Simulation summary

* cubic gallium arsenide, complex of Ga-site B and As-site O, charge 0, spin 1/2, about C3v symmetry, nucleus: B with 3 As at 2.06 Å, part of the defect and with the most spin: PBEsol on HSE06 geometries (remark: this charge is never the stable one) isotropic ¹¹B hyperfine coupling constant 74.5 MHz, b(¹¹B) (A∥ = a + 2b) 22.9 MHz, ¹¹B quadrupolar coupling constant C_Q 0.70 MHz, spin density integrated over the atom's Voronoi cell 0.438 electrons